Calculated properties

- H-saturated Si(001)-(2×1) surface, reaction Ga(CH3)3(g) + H* → Ga(CH3)2* + CH4(g) (exchange with a surface group; the two bonds swap partners) at a surface Si atom, simulation cell of area 2.36 nm²: r2SCAN+rVV10 zero-point correction to the activation barrier (from the adsorbed state) -0.01 eV, zero-point correction to the transition-state energy (relative to the separated reactants) 0.01 eV, zero-point correction to the adsorption energy before reaction 0.02 eV, zero-point correction to the reaction energy (from the separated reactants to the separated products) 0.08 eV
- clean TiN (100) facet, bis(ethylcyclopentadienyl)ruthenium adsorbed on a full inhibitor layer of pivalic acid (bound by tBuCOOH → C5H9O2* + ½ H2; 3.9 per nm²), less one molecule per cell,, 10 Pa gas pressure, 1.78 nm² cell: transition-state theory on rev-vdW-DF2//r2SCAN+rVV10 (remark: not checked against measurements; its electronic state is in doubt; with estimated vibrations) log10 of the equilibrium fractional coverage by the intact molecule, ignoring reactions (250 °C) -10.2
- cubic In₂O₃, native O interstitial (Oᵢ), overall spin moment 1 μB when the defect charge is -1, 0 μB when it is -2: DFT-HSE06 (remark: one charge is never the lowest (negative U)) transition level above valence band (-1/-2) 2.03 eV, transition level below conduction band (-1/-2) 0.57 eV
- a-SiO₂ functionalized with OH at 4.1 groups/nm², C atom (in C6H16NSi; bonded to 2 H, N and C; one of 2 alike) of the adsorbed product of the step O-H* + SiMe3(NEt2) → O-SiMe2(NEt2)* + CH4, coverage = 0.69/nm2: r2SCAN+rVV10 (remark: one small patch, and a learned potential made the glass; the surface is metastable, as it has a lower form; the product may have lower forms) shortest bond length C-H 1.09 Å, longest bond length C-H 1.10 Å, bond length C-N 1.48 Å, bond length C-C 1.52 Å, height above the adsorbate-free surface's top heavy atom -0.7 Å
- bare NiSi(010), in the setting Pnma, whose b is the shortest axis, Pt atom (in C8H13Pt; bonded to 7 C, and to Si of the surface) of reacted Pt(MeCp)Me3 (split into C8H13Pt (on Si) and CH3 (on Si)), coverage 0.89 per nm²: r2SCAN on r2SCAN+rVV10 geometries (remark: the thin slab distorts; the surface is metastable, as it has a lower form; other products may be lower) Bader charge of Pt (ground state) -0.04 e, Bader charge of Pt (with the core hole, counting its charge) 0.05 e, adsorbate's gain of Bader electrons with the core hole (which overstates the charge transfer) 0.65
- OBO adsorbed on Ru(10-15): RPBE//rev-vdW-DF2 (remark: the same calculation in rev-vdW-DF2 missed its lab check) formation energy (against H2O(g), BH3(g) and H2(g)) -2.65 eV
- InAuLi₂ (F4̄3m), relaxed using the r2SCAN functional: PBEsol + Boltzmann transport with a constant relaxation time (remark: the same calculation in r2SCAN missed its lab check on Hall coefficients for a constant mean free path) ordinary weak-field Hall coefficient at 295 K (negative if electron-like) 1.25 ×10⁻¹⁰ m³/C
- the gas-phase dissociation BMeF⁻ → BMe + F⁻: ωB97M-V//ωB97X-D3(BJ) (remark: not checked against measurements) dissociation energy at 0 K 2.95 eV
- the reaction SiFI* → SiF* + I* on Si-terminated CoSi2(111): rev-vdW-DF2 (remark: this method missed its lab check) activation barrier from the adsorbed reactant 0.34 eV
- amorphous InGaZnO4 (cooled at 270 K/ps), O atom (bonded to 2 Ga and 1 Zn; 2.50 Å from the defect) at interstitial H (charge -1; as a hydroxyl; nearest metals Zn at 2.5 Å, In at 2.5 Å, In at 2.7 Å, Zn at 2.7 Å and Zn at 2.8 Å): HSE06 on r2SCAN geometries (remark: such values missed their lab check; a learned potential made the glass; the structure isn't a minimum in HSE06; it may ionize in a larger cell; metals trap two of the electrons, and in HSE06 such forms are almost never as stable as charge +1; includes a lasting rearrangement of the glass) quadrupole coupling C_Q of ¹⁷O 5.30 MHz
- the reaction MoOCl4(g) + 5 BH3(g) → Mo(s) + 4 BH2Cl(g) + BH2OH(g) + 2 H2(g): optB88-vdW//rev-vdW-DF2 (remark: this method missed its lab check, putting depositions too far uphill) electronic reaction energy -4.12 eV, reaction free energy with each gas at 1 bar (200 °C) -4.73 eV, reaction free energy with each gas at 1 bar (300 °C) -4.87 eV, reaction free energy with each gas at 1 bar (400 °C) -5.00 eV
- amorphous Ga-Zn-O with Ga:Zn = 1:2, Zn atom (bonded to 5 O; to 4 O without the defect; 2.52 Å from the defect) at interstitial H (charge +1; as a hydroxyl; nearest metals Ga at 2.4 Å, Zn at 2.5 Å, Zn at 2.5 Å, Zn at 2.6 Å and Zn at 2.8 Å): DFT-r2SCAN (remark: not checked against measurements; a learned potential made the glass; includes a lasting rearrangement of the glass; without the cell's charged background, about 0.2 eV higher per unit of positive charge; with the core hole its sign may differ) initial-state Zn 1s binding-energy shift (relative to its element's mean in the defect-free film) 0.16 eV, initial-state Zn 1s binding-energy shift (relative to the same atom without the defect) 0.19 eV